With DFT (r2SCAN), we obtain for tetragonal LaAu₂GaAl (space group No. 129) a total DOS at the Fermi energy calculated with SOC of 0.52 per eV per atom.

Calculations on HfAg4 (space group I4/m) with DFT (r2SCAN) yield a formation energy of 0.0 eV atom⁻¹.

With DFT (r2SCAN), we obtain for orthorhombic LaNiRh (space group No. 74) an Im ε_inter at ħω = 3 eV of 22 and an Im ε_inter at ħω = 5 eV of 9.1.

Calculations on GdSbO4 (space group P21/c) with DFT (r2SCAN) yield an effective mass of electrons along the crystallographic b axis of 0.48 m_0, an electron effective mass at 4° from the normal to the ab plane of 0.55 m_0 and an electron effective mass in a direction tilted 4 degrees from the a axis of 0.67 m_0.

Calculations on tetragonal Ta₃VW₂ (space group No. 123) with DFT (r2SCAN) yield a density of 16 g/cm³.

With DFT (r2SCAN), we obtain for monoclinic Ba₃RhGa₃ (space group No. 12) a bulk modulus of 26 GPa.

Calculations on Sr4MgAg3 (space group Pmm2) with DFT (r2SCAN) yield a bulk resistivity times mean free path along the axis where the product is largest of 30.7 ×10⁻¹⁶ Ω m².

With DFT (r2SCAN), we obtain for monoclinic rubidium bisulfate (space group No. 14) a number of electrons in occupied 4p states per Rb atom of 6.0, an occupied Rb 4p band center relative to the valence band maximum of -7.96 eV, a number of electrons in occupied 1s states per H atom of 0.4, an occupied H 1s band center relative to the valence band maximum of -8.40 eV, a number of electrons in occupied 3p states per S atom of 1.3 and an occupied S 3p band center relative to the valence band maximum of -5.93 eV.